Computed values

Compound	Space group	Functional	Average atomic basin volume of lanthanum from Bader analysis [Å^3]	Average atomic basin volume of ruthenium from Bader analysis [Å^3]	Average atomic basin volume of germanium from Bader analysis [Å^3]	Average atomic basin volume of silicon from Bader analysis [Å^3]
LaRuGe2Si	I4mm	r2SCAN meta-GGA	21.2	20.4	18.4	18.3